DFT results

With TASK, we obtain for V_O with added S near the a-SiO2/a-InGaZnO4 interface (model 2) (distance from interface 1 into the amorphous InGaZnO4: 2.3 Å) (remark: one site in one model; shallow levels aren't counted; includes a wider rearrangement of the stack) a stable charge state at the VBM of amorphous InGaZnO4 of 2 e and a stable charge q with the Fermi energy at the amorphous InGaZnO4 conduction-band edge of 0.00 e. Calculations on the reaction H2O2* → 2 OH* on Cu(111) with r²SCAN+rVV10//rev-vdW-DF2 (remark: not checked against measurements) yield a reaction energy relative to isolated adsorbed species, without coadsorbate interactions of -3.82 eV. With PBE0-D3(BJ)/SMD//B3LYP-D4 with 12 explicit outer waters, we obtain for the reaction [Zr(OH)4(H2O)2] + NO3⁻ + H⁺ ⇌ [Zr(NO3)(OH)3(H2O)2] + H2O in aqueous solution (ligand, in any protonation state: nitrate) (remark: not checked against measurements, and ωB97M-V/SMD's mean absolute error on binding constants is 1.8 log units) a log10(K_eq) at T = 25 °C of 0.9. With hybrid DFT (HSE06), we obtain for Al on Te's site in free-standing monolayer 2H-MoTe2 (remark: such sites, shapes and spins missed their lab check) a separation between the Al atom and its closest neighbour, Mo, for q = -1 of 2.54 angstrom and a Bader charge on Al (q = -1) of 1.43 e.